DFT results

Hf3ZrCN3 (Pm), +1.6% uniaxial strain along [100] by PET-OMAD-S (machine-learned potential) → atomic volume 11.8 Å³ per atom
Mg2Fe2OF6 (Fd-3m) by DFT-r2SCAN → largest single-site spin moment (m_max) 3.710 μ_B
MgZnSe2 (P3m1), +1.6% (0001) biaxial strain, out-of-plane dimension fixed by DFT-PBEsol → minimum optical phonon frequency ω_min at the Γ point (imaginary modes negative) 53.21 cm-1
Zr4S5Se3 (Pm) by DFT-PBE → electron effective mass m* 0.57 m_0